Computed values

r2SCAN gives CaInGa intermetallic in C2/m a 400–700 nm absorption cross section per volume of a sphere in water in the small-particle limit of 11 μm²/μm³ and a 700–1350 nm absorption cross section per volume of a sphere in water in the small-particle limit of 4.5 μm²/μm³.

r2SCAN shifted to the HSE06 gap predicts that TaVRu2Sb2 in Pm has a refractive index along the b axis at 589 nm of 6.56, a n(589 nm) nearly ⊥ ab of 6.60 and a real part of the refractive index at 589 nm with the electric field 4° off the a axis of 6.74.

r2SCAN predicts that strontium zirconate in Cmcm has an energy offset between the first and second valence bands of 0.01 eV.

r2SCAN+U predicts that the sodium iron aluminum oxide Na2FeAlO4 in P2/m has an electron density-of-states effective mass of 6.8 mₑ, an effective DOS Nc (T = 300 K) of 4.4e+20 per cm³, a splitting between the lowest CB and the next like-spin CB of 0.58 eV, an effective mass of holes of 2.1 mₑ, a hole density-of-states effective mass of 6.9 mₑ and a hole effective density of states (Nv) at 300 K of 4.5e+20 per cm³.

r2SCAN+U predicts that NaUIBr4 in C2/m has a theoretical VBM–CBM gap of 1.66 eV.

r2SCAN+rVV10 predicts that C14H14ClNO5 in P21 has an average atomic basin volume of carbon from Bader analysis of 8.3 Å^3, an average atomic basin volume of hydrogen from Bader analysis of 6.0 Å^3, an average atomic basin volume of oxygen from Bader analysis of 15.5 Å^3, an average atomic basin volume of nitrogen from Bader analysis of 6.6 Å^3 and an average atomic basin volume of chlorine from Bader analysis of 30.4 Å^3.

r2SCAN gives RhTi2S4 in C2/m (remark: metallic, and in good metals electrons carry most of the heat) a B/G of 1.80, a longitudinal acoustic velocity of 6.36 km/s, a transverse wave speed cT of 3.59 km/s, an average elastic wave velocity vm of 3.99 km/s, a TD of 467 K and a theoretical minimum κL of 1.2 W/m·K.

r2SCAN predicts that the strontium calcium copper oxide SrCaCuO3 in Imm2 has a b-axis electron effective mass of 0.73 mₑ, an electron effective mass along the c axis of 3.5 mₑ and an electron effective mass along [100] of 35 mₑ.

r2SCAN predicts that Mn5Si in P4/mmm has an imaginary dielectric function ε2 (interband only) at 0.5 eV of 49, an imaginary dielectric function ε2 (interband only) at 0.75 eV of 35, an imaginary dielectric function ε2 (interband only) at 1 eV of 26, an imaginary dielectric function ε2 (interband only) at 1.25 eV of 25, an imaginary dielectric function ε2 (interband only) at 1.5 eV of 22 and an imaginary dielectric function ε2 (interband only) at 2 eV of 18.

r2SCAN+rVV10 shifted to the HSE06 gap predicts that Rb3Dy2BiTe6 in C2/m has a static index of refraction (electronic only) of 2.67, a high-frequency relative permittivity of 7.13, a 589 nm refractive index of 3.03, a birefringence Δn at long wavelengths of 0.214, a refractive-index anisotropy at 589 nm of 0.370 and a reciprocal dispersive power of 5.0.

r2SCAN predicts that BaIrAl2 intermetallic in Cmcm has an average atomic basin volume of barium from Bader analysis of 29.0 Å^3, an average atomic basin volume of iridium from Bader analysis of 40.5 Å^3 and an average atomic basin volume of aluminum from Bader analysis of 13.3 Å^3.

r2SCAN+rVV10 predicts that Na3MnCr2Te6 in C2/m has a Mn spin moment magnitude (with SOC) of 4.22 μ_B, a Cr spin moment magnitude (with SOC) of 3.22 μ_B and a net μ_spin (SOC) of 10.19 μB per formula unit.